When the (001) surface of monoclinic Ga$_{7}$La$_{3}$Pd$_{4}$ [C2/m] is calculated with r²SCAN, the surface energy is 1.02 J m-2. When CuPt-ordered Ga$_{0.5}$Al$_{0.5}$As is calculated with GGA-PBEsol, the theoretical density is 4.50 g cm⁻³ and the decomposition energy (negative if stable) is 3 meV per atom. When the (110) surface of tetragonal AgCuGaInTe$_{4}$ [I$\bar{4}$] is calculated with r²SCAN+rVV10, the χ (semilocal DFT) is 4.19 eV and the ionisation energy I at the semilocal level is 4.92 eV. We ran r²SCAN+rVV10 on a neutral vacant Se site in rhombohedral ordered ZnTe$_{0.25}$Se$_{0.75}$ [R3m] and found that its total magnetic moment change ΔM upon vacancy formation is 0.00 μ_B. When rhombohedral CaHfN$_{2}$ [R$\bar{3}$m] is calculated with r²SCANh, the theoretical band-gap energy is 1.46 eV. When tetragonal Ba$_{2}$CoCu$_{2}$O$_{2}$S$_{2}$ [I4/mmm] is calculated with r²SCAN, the bulk modulus is 85 GPa. We ran r²SCAN on orthorhombic Cu$_{3}$Ga$_{2}$Sr [Cmcm] and found that its cell volume per atom is 17.6 Å³ per atom. When orthorhombic GeSSe [I2$_{1}$2$_{1}$2$_{1}$] is calculated with r²SCAN, the modulus of elasticity in shear is 15 GPa and the tensile modulus is 36 GPa. When the (010) surface of RuIr8As23 [Pm] is calculated with r²SCAN, the workfunction is 4.84 eV. We ran r²SCAN+rVV10 on a neutral vacant Te site in rhombohedral AsCuGeTe [R3m] and found that its total magnetic moment change ΔM upon vacancy formation is 0.00 μ_B. When the (0001) surface of rhombohedral Ag$_{3}$Bi$_{2}$Cs$_{3}$ [R$\bar{3}$m] is calculated with RPBE (remark: on (0001), next to Bi and Cs), the RPBE transition-state energy for H$_{2}$ dissociation is 1.82 eV. We ran r²SCAN with spin-orbit coupling on cubic ordered Mg$_{0.25}$Cd$_{0.75}$S [P$\bar{4}$3m] and found that its valence-band-edge valley splitting calculated with r²SCAN is 0.000 meV. We ran r²SCAN+rVV10 on cubic CSnZr$_{3}$ [Pm$\bar{3}$m] and found that its bulk modulus is 143 GPa. We ran r²SCAN on o-Mo$_{9}$Se$_{11}$ (remark: the magnetic order is undecided) and found that its largest local moment is 0.17 μ_B, its volume magnetization μ$_{0M}$ is 0.00 T, its magnitude of the spin polarization at the Fermi level is 0.00 % and its E(lowest non-FM order) − E(FM) is 0.0 meV per magnetic atom. We ran r²SCAN+D4 on monoclinic ordered HfSe$_{1.5}$S$_{1.5}$ [Pm] and found that its cell volume per atom is 22.7 Å³ per atom. We ran r²SCAN+rVV10 on tetragonal Au$_{2}$BaS$_{2}$ [I4$_{1}$/amd] and found that its bulk modulus is 42 GPa. When orthorhombic NTi$_{4}$ [Cmmm] is calculated with r²SCAN, the Wulff shape elongation is 1.06, the flatness of the crystal's equilibrium form is 1.004, the Wulff area ratio A$_{hkl}$/A$_{total}$ for the dominant form is 27 %, the ⟨γ⟩_Wulff is 2.23 J m-2, the formation energy at a particle size of 5 nm is -0.586 eV atom⁻¹ and the Wulff crystal sphericity is 0.95. We ran r²SCAN+rVV10 on LaGa [C2/m] and found that its cell volume per atom is 25.9 Å³ per atom. We ran r²SCAN on the (131) surface of Zr5NiSb9 [P4/n] (no spin) and found that its workfunction is 4.43 eV. When rhombohedral RuS$_{32}$Ti$_{15}$ [R$\bar{3}$m] is calculated with r²SCAN, the bulk modulus is 51 GPa. When the (112) surface of orthorhombic GeHfMo [Pnma] is calculated with GGA-PBEsol, the surface energy is 2.28 J m-2. We ran r²SCAN+rVV10 on monoclinic F$_{56}$HgI$_{8}$Xe$_{7}$ [C2/m] and found that its formation enthalpy is -1.46 eV atom⁻¹. When Be on Al's site in Ag2Al2Se3S [C2] is calculated with derived from HSE06, and from the study of a defect (r²SCAN, against HSE06's band edges), the depth of the dopant acceptor level from the nearest band edge is 0.24 eV. When KGe2N3 [Cmc21] is calculated with G0W0 with spin-orbit coupling, the theoretical band-gap energy is 3.58 eV.